First-principles data

reaction Rh(EtCp)(cod)* → Rh(EtCp)* + cod* on Rh(111) precovered with 10.2 H per nm², 1.57 nm² cell, cod: 1,5-cyclooctadiene; rev-vdW-DF2 (remark: DFT didn't follow the whole path); Rh-C distance in the transition state (breaking bond): 2.23 Å; magnitude of the transition state's imaginary frequency (rigid slab): 179 cm-1; net Bader charge on the adsorbate in the transition state: 0.35 e; zero-point correction to the forward barrier: -0.16 eV